Simulation summary

orthorhombic La1 Mg2 N4 Nb1 (space group Pmn21), Pr dopant on a La site (Pr_La), 1 out of 4 / PBEsol / a: 7.370 Å / b: 5.948 Å / length of lattice vector c: 5.379 Å / avg. dopant–NN distance (4 neighbors): 2.354 Å / per-atom volume change ΔV/V0: -0.600 %
monoclinic Bi2 S4 Sb4 Te5 (space group Cm), sheet, number of layers: 1 / r2SCAN+rVV10 / formation enthalpy: -0.2 eV per atom
K4HClBr2 (space group P2/m), Se substituting for Cl, 1 in 4 / r2SCAN / energy of substitution: 3.3 eV
tetragonal Cu2 Se4 Si1 (space group I-42m), S dopant on a Se site (S_Se), 1 out of 20 / PET-OMat-S (machine-learned potential) / energy of substitution: -0.2 eV
cubic Ca8 N4 P1 (space group F-43m), (001) surface, film thickness 15.7 Å / HSE06 / work function φ: 2.0 eV
CaIn2O4 (space group Cmcm), N substituting for O (next to 2 Ca and 3 In), 1 in 16 / PBEsol / total spin moment ms of the cell: 1 μB / largest local magnetic moment (spin contribution): 0.588 μB
InAl2PSb2 (space group P3m1) / r2SCAN / calculated HOMO-LUMO gap: 0.144 eV
tetragonal Mg1 O2 Zn1 (space group I41/amd), (001) surface, film thickness 10.6 Å / SCAN / conduction band minimum below the vacuum level: 2.7 eV
hexagonal Al1 B10 Ta4 (space group P6/mmm), Ti dopant on a Ta site (Ti_Ta) (site 1 of 2), Ti doping level: 25% / HSE12s / near-Fermi-level density of states (DOS, window half-width ≈ 0.4 eV): 0.174 states/eV per atom
orthorhombic Mo11 Ti1 (space group Cmmm), (010) surface, film thickness 6.6 Å / r2SCAN / nearest-neighbor distance averaged over all atoms: 2.668 Å / separation of the film's two opposite outermost atomic planes: 4.379 Å / shortest interatomic contact: 2.640 Å
tetragonal Ga1 Ge3 Ni4 Sc2 (space group P-4m2), Sn dopant on a Ga site (Sn_Ga), 1 out of 4 / PET-MAD-S 1.6 (machine-learned potential) / energy of substitution: 1.0 eV
hexagonal Mg2 Ni1 Si1 (space group P63/mmc), (10-10) surface, film thickness 10.6 Å / v2-sregTM / calculated bandgap energy: 0.0 eV